Calculated properties

Within r²SCAN, the (11-20) facet of trigonal In₂TaTi₃C₂ [#156] (4.7 Å thick) is found to have a mean distance to the nearest neighbour of 2.258 Å, a distance between the film's outermost nuclei of 3.238 Å and a shortest distance between two atoms of 1.995 Å.
Within HSE06, the (010) surface of MgCdSeTe [Cc] (8.8 Å film) is found to have a mean distance to the nearest neighbour of 2.617 Å, a distance between the film's outermost nuclei of 7.218 Å and a shortest distance between two atoms of 2.517 Å.